Q: What does rev-vdW-DF2 give for the reaction Ir(EtCp)(chd)* → Ir(chd)* + (EtCp)* on Ir(111) precovered with 3.7 NH per nm² (1.61 nm² cell, chd: 1,3-cyclohexadiene) (remark: this method missed its lab check on clean surfaces' barriers; the layer has a lower arrangement that the search missed; the search may have missed a lower arrangement of the layer; any barrier to entering the layer is left out; DFT didn't follow the whole path; the saddle is mainly another motion than the bond's breaking)?
A: The transition-state level on the energy profile, with the gas-phase reactant as zero is 0.20 eV.

Task: estimate the RPBE//rev-vdW-DF2 result for the reaction Ru(C2H5)Cp(CO)2* → RuCp(CO)2* + C2H5* on Ru(10-15) precovered with 8.9 O per nm² (1.69 nm² cell) (remark: the layer has a lower arrangement that the search missed; the program warned about an electronic state; the layer rearranges into a higher form than its reference, and a lower one may exist; the search may have missed a lower arrangement of the layer).
Answer: transition-state level on the energy profile, with the gas-phase reactant as zero 1.15 eV

Q: What does optB88-vdW//rev-vdW-DF2 give for the elementary step CH₃CH(CH₃)OH* → CH₃CH(CH₃)O* + H* on CH₂CHCH₂-covered Mo(110) with 2.7 preadsorbed CH₂CHCH₂ per nm² (1.12 nm² cell) (remark: the same calculation in rev-vdW-DF2 missed its lab check on clean surfaces' barriers; the barrier may be too high, as the path starts above the reactants' lowest state; any barrier to entering the layer is left out)?
A: The transition-state level on the energy profile, with the gas-phase reactant as zero is -0.34 eV.

Q: What does r2SCAN+rVV10//rev-vdW-DF2 give for the reaction HI* → H* + I* on Rh(111) precovered with 1.9 acac per nm² (1.57 nm² cell, acac: acetylacetonate) (remark: the same calculation in rev-vdW-DF2 missed its lab check on clean surfaces' barriers; any barrier to entering the layer is left out; the saddle is mainly another motion than the bond's breaking; the slab's lower magnetic state isn't used)?
A: The transition-state level on the energy profile, with the gas-phase reactant as zero is -0.75 eV.